Simulation summary

[rev-vdW-DF2] clean Rh(111), ordered monolayer of the carboxylic acid C7HF5O2 (R-COOH → RCOO* + ½ H2, R = pentafluorophenyl), 4.02 molecules/nm², 2 per cell: mean count of surface attachment bonds = 2 per molecule, mean bonding distance between oxygen in the molecule and rhodium in the surface = 2.08 angstrom
[rev-vdW-DF2] bare wurtzite ZnO(10-10), ordered monolayer of the carboxylic acid C8H8O2 (R-COOH → RCOO* + H*, R = benzyl, H* on a surface anion), 2.98 molecules per nm², 1 per cell: mean count of surface attachment bonds = 2 per molecule, mean bonding distance between oxygen in the molecule and zinc in the surface = 2.01 angstrom